Computed values

Task: estimate the r2SCAN+rVV10 result for a P63/mmc lanthanum fluoride selenide (0001)/Cmc21 potassium triselenide (110) stack.
Answer: W_sep 0.63 J/m^2, shortest nearest-neighbour distance across the interface 2.74 angstrom and interface dipole potential step ΔV -0.26 eV